Simulation summary

Q: What does DFT-PBEsol give for the (11-20) ordered In0.25Ga0.5Al0.25Sb surface (P3m1, #156) (t_film = 8.8 Å)?
A: The ionization potential is 4.88 eV.

Task: estimate the HSE06@PBE result for a nanosheet of Nb2O5 (P21/m, #11) (2 layers thick).
Answer: ionization potential 10.39 eV
Measurements on Nb2O5 (phase not stated) find an ionisation energy of 7.79 eV.